Simulation summary

Q: What does isotropic Eliashberg theory in PBEsol give for CsCl-type LuCd [Pm-3m]?
A: The isotropic Eliashberg Tc is 0.0 K.

Task: estimate the r2SCAN result for InAlN2 [Pmc2_1].
Answer: mass per unit volume 5.52 g/cm3, ΔE vs. competing phases 39 meV atom⁻¹ and cohesive energy 4.72 eV per atom